According to rev-vdW-DF2, In in place of one N atom 4.8 Å below the N-terminated ε-TaN(10-11) surface (remark: metastable, as a structure with a displaced host atom lies over 1 eV lower) has a signed vertical distance of In above the clean slab's top atoms of -4.66 Å, a distance of In from the ideal lattice position of 0.51 Å, a closest indium–tantalum contact distance of 2.39 Å, a closest indium–nitrogen contact distance of 2.72 Å, an In Bader charge of -0.60 e and a maximum host-atom displacement Δr_max of 0.68 Å.